First-principles data

CsOsF<sub>6</sub> (cesium hexafluoroosmate(V)) (R-3m, no. 166)
functional: HSE06 hybrid DFT
calculated minimum direct energy gap: 3.84 eV

Mg<sub>2</sub>Pd<sub>8</sub>Sn (C2/m, no. 12)
functional: r2SCAN meta-GGA
number of electrons in occupied 4d states per Pd atom: 9.5
occupied Pd 4d band center relative to the Fermi level: -2.69 eV
number of electrons in occupied 5s states per Sn atom: 1.3
occupied Sn 5s band center relative to the Fermi level: -8.14 eV
number of electrons in occupied 5p states per Sn atom: 2.5
occupied Sn 5p band center relative to the Fermi level: -4.08 eV

MgV<sub>4</sub>O<sub>10</sub> (Pm, no. 6)
functional: r2SCAN+U
elastic constant C<sub>44</sub>: 39.0 GPa
elastic constant C<sub>55</sub>: 31.1 GPa
elastic constant C<sub>66</sub>: 58.3 GPa
elastic constant C<sub>15</sub>: -20.9 GPa
elastic constant C<sub>25</sub>: -10.6 GPa
elastic constant C<sub>35</sub>: -8.8 GPa

La2O2(CO3) (Cmcm)
functional: r2SCAN meta-GGA
first-order pressure coefficient of the electronic gap: 13.4 meV/GPa
calculated band gap volume deformation potential: -1.50 eV
calculated volume deformation potential of the minimum direct band gap: -1.48 eV
bulk modulus: 113 GPa

In<sub>3</sub>GeO<sub>6</sub> (Cmc2<sub>1</sub>, no. 36)
functional: r2SCAN meta-GGA
ρλ figure of merit along the worst transport axis: 43.7 ×10⁻¹⁶ Ω m²

Ca<sub>2</sub>ZnIn<sub>5</sub> (I4/mmm, no. 139)
functional: r2SCAN meta-GGA
V<sub>zz</sub> at the Ca nucleus: 0.11 ×10²¹ V/m²
electric field gradient asymmetry η at the calcium nucleus: 0.53
Ca NQCC (absolute value): 0.106 MHz
frequency of the uppermost Ca NQR line: 0.022 MHz

spodiosite-type Ca<sub>2</sub>(AsO<sub>4</sub>)Cl
functional: r2SCAN meta-GGA
energy separation between the two highest valence bands: 0.00 eV

CaYAl (P63/mmc)
functional: r2SCAN meta-GGA
elastic constant C<sub>11</sub>: 98.1 GPa
elastic constant C<sub>12</sub>: 34.1 GPa
elastic constant C<sub>13</sub>: 16.6 GPa
elastic constant C<sub>33</sub>: 80.1 GPa
elastic constant C<sub>44</sub>: 35.9 GPa

CuIn6Sb2 (P-62m)
functional: r2SCAN+rVV10
remark: elastically unstable
elastic constant C<sub>11</sub>: 57.8 GPa
elastic constant C<sub>12</sub>: 68.1 GPa
elastic constant C<sub>13</sub>: 38.7 GPa
elastic constant C<sub>33</sub>: 59.1 GPa
elastic constant C<sub>44</sub>: 8.9 GPa

Sr<sub>6</sub>FeTi<sub>3</sub>O<sub>14</sub> (P4mm, no. 99)
functional: HSE06 hybrid DFT
calculated energy band gap: 0.00 eV

RaMn<sub>2</sub>Am<sub>2</sub>O<sub>7</sub> (I4/mmm, no. 139)
functional: HSE06 hybrid DFT
calculated energy band gap: 0.00 eV

Bi<sub>4</sub>Po<sub>3</sub>S<sub>3</sub> (R3m, no. 160)
functional: r2SCAN+rVV10
electron density-of-states effective mass: 0.21 m₀
effective density of states in the conduction band at 300 K: 2.4e+18 cm⁻³
CB1–CB2 separation: 0.76 eV
hole effective mass m<sub>h</sub>*: 0.52 m₀
hole density-of-states effective mass: 1.6 m₀
effective DOS N<sub>v</sub> (T = 300 K): 5e+19 cm⁻³

Cs2TeF7 (C2/c)
functional: r2SCAN meta-GGA
energy above hull (E<sub>hull</sub>): 42 meV/atom
cohesive energy: 3.49 eV atom⁻¹
density: 4.56 g cm⁻³
SOC-corrected formation energy: -2.505 eV atom⁻¹

Hf3NbC2As2 (P3m1)
functional: r2SCAN meta-GGA
real part ε<sub>1</sub> of the complex permittivity for 633 nm light: 2.4
imaginary part of the dielectric constant at a wavelength of 633 nm: 18

Sr<sub>4</sub>Rh<sub>3</sub>C<sub>5</sub> (C2/m, no. 12)
functional: r2SCAN meta-GGA
mean Bader charge on strontium atoms: 1.44 e
mean Bader charge on rhodium atoms: -0.45 e
mean Bader charge on carbon atoms: -0.88 e

La<sub>3</sub>Pd<sub>8</sub>Ga<sub>3</sub> (C2/m, no. 12)
functional: r2SCAN meta-GGA
bare intraband plasma frequency ħω_p: 3.15 eV
minimum Drude plasma frequency over polarization directions: 2.66 eV
lowest plasmon energy ħω_pl: 10.83 eV
localised surface plasmon Q factor (−ε<sub>1</sub>/ε<sub>2</sub>) for 633 nm light: 0.23
opaque-surface solar absorptance α<sub>sol</sub>: 40 %
VLT (10 nm film): 30 %

CaAl<sub>4</sub>S<sub>7</sub> (Pmn2<sub>1</sub>, no. 31)
functional: r2SCAN meta-GGA
volume: 23.9 Å^3/atom

Rb<sub>3</sub>U<sub>2</sub>NpTe<sub>6</sub> (C2/m, no. 12)
functional: r2SCAN+rVV10
energy above hull (E<sub>hull</sub>): 0.0 meV/atom
cohesive energy: 4.18 eV atom⁻¹
density: 6.16 g cm⁻³
SOC-corrected formation energy: -1.262 eV atom⁻¹

inverse spinel nickel ferrite (Imma, no. 74)
functional: HSE06 hybrid DFT
calculated minimum direct energy gap: 3.11 eV

Ag(C<sub>2</sub>H<sub>6</sub>N<sub>2</sub>S)(CN) (P-1, no. 2)
functional: r2SCAN with spin–orbit coupling
SOC-induced valence-band spin splitting: 0.00 meV
spin-splitting coefficient α<sub>VB</sub>: 0.00 eV Å
energy separation of the spin-split conduction bands: 0.00 meV
coefficient α of the linear-in-k spin splitting in the conduction band: 0.00 eV Å

CeCr6S8 (R-3)
functional: r2SCAN meta-GGA
E<sub>f</sub>: -1.14 eV atom⁻¹

TaVO5 (P21/c)
functional: r2SCAN meta-GGA
effective mass of electrons: 0.82 m₀

Co<sub>2</sub>(PO<sub>4</sub>)Cl (C2/c, no. 15)
functional: r2SCAN+U
effective DOS N<sub>v</sub> (T = 300 K): 1.4e+20 cm⁻³
separation of the two highest valence bands in the VBM spin channel: 0.04 eV
energy offset to the valence-band maximum of the other spin channel: 0.09 eV

TlPb<sub>2</sub>NpCl<sub>8</sub> (P2/m, no. 10)
functional: r2SCAN+U
unsigned on-site spin magnetic moment (Np, w/ SOC): 3.57 μB
net spin moment μ<sub>S</sub> from a spin-orbit calculation: 3.88 μB per formula unit

C<sub>12</sub>H<sub>16</sub>N<sub>6</sub>O<sub>20</sub>Zn (P-1, no. 2)
functional: r2SCAN+rVV10
electron density-of-states effective mass: 6.4 m₀
effective density of states in the conduction band at 300 K: 4.1e+20 cm⁻³
CB1–CB2 separation: 0.18 eV
hole effective mass m<sub>h</sub>*: 4.7 m₀
hole density-of-states effective mass: 9.1 m₀
effective DOS N<sub>v</sub> (T = 300 K): 6.9e+20 cm⁻³

Ac<sub>4</sub>NiRhBr<sub>2</sub> (P2/m, no. 10)
functional: r2SCAN+rVV10
colour parameter L*: 63
a*: 5
CIE b*: -2
C* value in CIELAB color space: 6

Ti<sub>6</sub>VRh<sub>5</sub> (Cmmm, no. 65)
functional: r2SCAN meta-GGA
bulk modulus B<sub>0</sub>: 198 GPa

Ca<sub>3</sub>Au<sub>3</sub>In (C2/m, no. 12)
functional: r2SCAN meta-GGA
density of states at the Fermi level: 0.50 per eV per atom

Ho<sub>3</sub>Si<sub>3</sub>O<sub>10</sub>F (P2<sub>1</sub>/c, no. 14)
functional: r2SCAN meta-GGA
shortest Si–O bond length: 1.61 Å
shortest Ho–O bond length: 2.21 Å
shortest Ho–F bond length: 2.22 Å

BaSr<sub>2</sub>Pd<sub>9</sub> (R-3m, no. 166)
functional: r2SCAN meta-GGA
volume-specific absorption cross-section σ<sub>abs</sub>/V of a small sphere in H₂O (400–700 nm): 18 μm²/μm³
volume-specific absorption cross-section σ<sub>abs</sub>/V of a small sphere in H₂O (700–1350 nm): 5.9 μm²/μm³

Y<sub>3</sub>Zn<sub>2</sub>In<sub>2</sub> (C2/m, no. 12)
functional: r2SCAN meta-GGA
number of electrons in occupied 4d states per Y atom: 2.1
occupied Y 4d band center relative to the Fermi level: -1.66 eV
number of electrons in occupied 3d states per Zn atom: 9.9
occupied Zn 3d band center relative to the Fermi level: -7.28 eV
number of electrons in occupied 5s states per In atom: 1.2
occupied In 5s band center relative to the Fermi level: -5.63 eV

C<sub>14</sub>H<sub>14</sub>O<sub>5</sub> (P-1, no. 2)
functional: r2SCAN+rVV10
electron density-of-states effective mass: 6.0 m₀
effective density of states in the conduction band at 300 K: 3.6e+20 cm⁻³
CB1–CB2 separation: 0.32 eV
hole effective mass m<sub>h</sub>*: 5.6 m₀
hole density-of-states effective mass: 7.6 m₀
effective DOS N<sub>v</sub> (T = 300 K): 5.2e+20 cm⁻³